First-principles data

Compound; Space group; System; Theory; Remark; Substitution energy [eV]
LN-type zinc metastannate; -; tungsten replacing zinc (W_Zn), substituted fraction x = 1/8; AM05; doubtful: it includes the strain energy of another functional's geometry; 2.42
Y4AlS3; Cmmm; phosphorus replacing sulfur (P_S) (site 2 of 2), substituted fraction x = 1/12; DFT-PBEsol; -; 0.88
GaAlTe2; P-6m2; Si substituting for Ga, 1 in 8; MACE-MPA-0+D3(BJ) (machine-learned potential); -; 0.90
ordered In0.5Ga0.5As0.5Sb0.5; Pmn21; germanium replacing gallium (Ge_Ga), substituted fraction x = 1/8; PET-MAD-S 1.6 (machine-learned potential); -; 1.02
V3Mo4; R-3; iron replacing molybdenum (Fe_Mo) (next to 2 Mo and 6 V), substituted fraction x = 1/16; DFT-r2SCAN; doubtful; 0.65
Ba2IrCuO6; Fm-3m; Co substituting for Cu, 1 in 4; DFT-r2SCAN; doubtful: the run may have ended in a false, metastable or unconverged electronic or spin state; -1.42
CdO; Fm-3m; S substituting for O, 1 in 16; SevenNet-0 (machine-learned potential); -; 1.65
Mg2Si; Fm-3m; W substituting for Mg, 1 in 32; MACE-MPA-0 (machine-learned potential); -; 1.67
A15 chromium; -; palladium on a lattice site (Pd_Cr) (12-fold site), substituted fraction x = 1/32; DFT-HSE06; -; 0.68
Rb2PtBr2I4; I4/mmm; chlorine replacing bromine (Cl_Br), substituted fraction x = 1/8; r2SCAN+D3(BJ); -; -0.18
Zr2Nb3Fe; R-3m; molybdenum replacing iron (Mo_Fe), substituted fraction x = 1/4; DFT-PBEsol; -; 0.18
1T-titanium ditelluride; -; iridium replacing titanium (Ir_Ti), substituted fraction x = 1/9; vdW-DF3-opt2; doubtful: it includes the strain energy of another functional's geometry; 1.99
BaAg2Sb2; Cmme; La substituting for Ba, 1 in 6; WC; doubtful: it includes the strain energy of another functional's geometry; 0.43
Nb3Mn2Ru; P4/mmm; tungsten replacing niobium (W_Nb) (next to 8 Mn and 6 Nb), substituted fraction x = 1/12; PET-OMAD-S (machine-learned potential); -; 0.55
plattnerite (lead dioxide); -; strontium replacing lead (Sr_Pb), substituted fraction x = 1/8; MACE-MPA-0+D3(BJ) (machine-learned potential); -; -0.99
ScRh4Ga3; R-3m; nickel replacing rhodium (Ni_Rh) (8-fold site), substituted fraction x = 1/16; DFT-HSE06; -; 1.40
Pb5CdSe3Te3; P3m1; sulfur replacing tellurium (S_Te) (site 3 of 3), substituted fraction x = 1/12; DFT-r2SCAN; -; -0.22
α-PbO2-type SnO2; Pbcn; Pd substituting for Sn, 1 in 8; PET-OMat-S (machine-learned potential); -; 4.25
Cu3AsS4; P-43m; Be substituting for Cu, 1 in 12; DFT-r2SCAN; -; -1.13
La3GaO6; Cmc21; sulfur replacing oxygen (S_O) (site 1 of 4), substituted fraction x = 1/24; DFT-r2SCAN; -; 2.74
CaGa2O4; Fd-3m; Na substituting for Ca, 1 in 4; DFT (LDA); doubtful: it includes the strain energy of another functional's geometry; 4.86
cubic SrTiO3; Pm-3m; C substituting for O, 1 in 24; DFT-HSE06; doubtful: it includes the strain energy of another functional's geometry; 8.78
TeI4; P-1; Se substituting for Te, 1 in 6; r2SCAN+D3(BJ); doubtful: it includes the strain energy of another functional's geometry; 1.01
ZrTi4Co; P4/mmm; hafnium replacing zirconium (Hf_Zr), substituted fraction x = 1/4; DFT-PBEsol; -; 0.06